{"compound": "LaRhZnSi₂", "space_group": "#119", "method": "r2SCAN meta-GGA", "field gradient Vzz (Zn) [×10²¹ V/m²]": -0.71, "field gradient's asymmetry (Zn)": 0.00, "quadrupole coupling size (Zn) [MHz]": 2.11, "highest NQR line (Zn) [MHz]": 0.633, "field gradient Vzz (Si) [×10²¹ V/m²]": 1.97, "field gradient's asymmetry (Si)": 0.85}